Zn_Hf near the a-HfO2/a-In3GaZn2O8 interface, a-HfO2 side, 5.4 Å from interface 1, site with 6 O nearest neighbors | r²SCAN (remark: one site in one model; shallow levels aren't counted) | stable charge state at the VBM of amorphous In3GaZn2O8 0.00 e | equilibrium defect charge in the n-type limit, EF = EC of amorphous In3GaZn2O8 -2 e
Zn_Al near the a-Al2O3/a-In3GaZn2O8 interface, a-Al2O3 side, 1.3 Å from interface 1, site with 4 O nearest neighbors | TASK (remark: one site in one model; shallow levels aren't counted) | stable charge state at the VBM of amorphous In3GaZn2O8 0.00 e | equilibrium defect charge in the n-type limit, EF = EC of amorphous In3GaZn2O8 -1 e